- gaseous WCl5(OSiMe3)⁺, doublet, cation of: pentachloro(trimethylsiloxo)tungsten: ωB97X-D3(BJ) (remark: the ion is at best metastable) maximum Cl-W-O angle 158 deg